DFT results

formula & case & theory & remark & result \\
\hline
dimerized Ge(100)-(2×1) with one terminal Ge-H bond per dimer atom & etch step (*Ge)2(*GeH)GeH + CF2(g) → (*Ge)(*GeH)GeH-CF2-*Ge (CF2 inserting into the Ge-Ge back bond), supercell cross-section 1.28 nm² & RPBE//r2SCAN+rVV10 & not checked against measurements & adsorption energy E$_{ads}$ before reaction (negative = exothermic) 0.22 eV; energy of the product state with respect to the non-interacting reactants -0.65 eV \\
Si(111), with one H on each top Si atom & etch step (*Si)GeI3 + I2(g) → *SiI + GeI4(g) (I2 breaking the last Ge-Si back bond), 1.15 nm² cell & HSE06-D3(BJ)//r2SCAN+rVV10 & not checked against measurements; crowded by its periodic images & E$_{ads}$ before reaction (negative = bound) -0.75 eV \\
α-cristobalite SiO2(101) with 4.9 single silanols per nm² & etch step (*O)3SiBr + HCl(g) → (*O)2SiBrCl + *OH (HCl breaking the Si-O back bond), 1.63 nm² cell & HSE06-D3(BJ)//r2SCAN+rVV10 with a ωB97M-V cluster correction & not checked against measurements & adsorption energy E$_{ads}$ before reaction (negative = exothermic) -0.34 eV; energy of the product state with respect to the non-interacting reactants 0.96 eV \\
Si$_{0.5}$Ge$_{0.5}$(100)(2×1) with two Cl per dimer (one on each atom) & etch step (*Ge)2(*SiCl)GeCl + Cl2(g) → (*Ge)2GeCl2 + *SiCl2 (Cl2 breaking the Ge-Si dimer bond), Ge site with initial bond lengths Ge–Cl 2.16 Å, Ge–Ge 2.44 and 2.45 Å, Ge–Si 2.47 Å, cleavage of the 2.47 Å bond, 1.22 nm² surface cell & RPBE//r2SCAN+rVV10 & not checked against measurements; one random arrangement of the alloy & adsorption energy E$_{ads}$ before reaction (negative = exothermic) 0.09 eV; energy of the product state with respect to the non-interacting reactants -0.17 eV; relative energy of the product at the best site found (separated reactants as zero) -0.35 eV \\
hydroxylated m-HfO$_{2}$(001) with 7.6 bridging OH groups per nm² & reaction O-Hf(NEtMe)3* + H2O → O-Hf(NEtMe)2(OH)* + HNEtMe (co-reactant's ligand exchange; following O-H* + Hf(NEtMe)4 → O-Hf(NEtMe)3* + HNEtMe; the grafted Hf is bonded to two O and one OH of the surface), periodic surface cell, 1.06 nm² & r2SCAN+rVV10 & not checked against measurements & E$_{ads}$ before reaction (negative = bound) -1.00 eV; E$_{rxn}$ (separated products vs. separated reactants) -0.46 eV; reaction energy from separated reactants to separated products, best site found -1.21 eV; energy of reaction from isolated reactants to adsorbed products, before any product desorbs -1.16 eV; E$_{des}$ of the gaseous product 0.70 eV \\
H-covered 4H-SiC(0001) with bilayer steps & reaction SiH4(g) + H* → SiH3* + H2(g) (exchange with a surface group; the molecule's Si atom gives one of its own H atoms to the leaving group, and takes the surface's) at a surface C atom at a step's edge, 2.62 nm² cell & RPBE//r2SCAN+rVV10 & not checked against measurements & E$_{ads}$ before reaction (negative = bound) 0.10 eV; E$_{rxn}$ (separated products vs. separated reactants) 0.85 eV; energy of reaction from isolated reactants to adsorbed products, before any product desorbs 0.85 eV; E$_{des}$ of the gaseous product 0.00 eV \\
amorphous Si3N4 with 4.3 F and 4.3 NH per nm² & etch step (*N)SiF3 + H2O(g) → *NH + SiF3(OH)(g) (H2O breaking the last Si-N back bond; once the site has reacted with 2 HF), at the Si that starts bonded to F at 1.57, F at 1.57, F at 1.58 and N at 1.68 Å, whose 1.68 Å bond breaks, 1.16 nm² cell & HSE06-D3(BJ)//r2SCAN+rVV10 & not checked against measurements; one patch of a glass that a learned potential made; one site of one small amorphous model; the reference surface relaxed to a lower form; the surface is metastable, as it has a lower form & adsorption energy E$_{ads}$ before reaction (negative = exothermic) -0.65 eV; ΔE$_{rxn}$ (separated reactants → separated products, best site found) 0.05 eV \\